Calculated properties

intermediate of aqueous H2O2-mediated Si–Si bond oxidation in SiH2(SiH3)-SiH3, a cluster model of Si, 6 further explicit waters, etchant at 1 mol/L, multistep oxidation; at this point: with the bond whole by ωB97M-V/SMD//B3LYP-D4 -> Si-Si Wiberg bond order (bond to the leaving group) 0.95, intrinsic atomic orbital charge on the central Si 0.16 e, intrinsic atomic orbital charge on the leaving Si 0.49 e
first transition state in the aqueous cleavage of the Si-Si bond of SiF3-Si(SiH3)(GeH3)2 (a cluster model of SiGe) by water, 3 further explicit waters, in pure water, associative path; at this point: Si-O forms and H transfer by ωB97M-V/SMD//B3LYP-D4 -> Si-Si Wiberg bond order (bond to the leaving group) 0.88, intrinsic atomic orbital charge on the central Si 1.70 e, intrinsic atomic orbital charge on the leaving Si -0.19 e, Si-O Wiberg bond order (forming bond) 0.25
intermediate in the aqueous oxidation of the Si-Si bond of SiH-Si at a corner of a ten-atom cage cut from silicon and capped with H, as on a (111) face (a cluster model of silicon) by H2O2 with F⁻, 3 further explicit waters, etchant at 1 mol/L, its parts already together, multistep oxidation; at this point: with the bond whole by ωB97M-V/SMD//B3LYP-D4 -> Si-Si Wiberg bond order (bond to the leaving group) 0.91, intrinsic atomic orbital charge on the central Si -0.02 e, intrinsic atomic orbital charge on the leaving Si 0.53 e
second transition state for aqueous HF2⁻ cleaving the Si-Si bond of the Si model cluster Si(SiH3)F2-SiH3, 1 further explicit water, etchant at 1 mol/L, associative path; at this point: Si-Si breaks by ωB97M-V/SMD//B3LYP-D4 -> Si-Si Wiberg bond order (bond to the leaving group) 0.04, intrinsic atomic orbital charge on the central Si 1.65 e, intrinsic atomic orbital charge on the leaving Si -0.28 e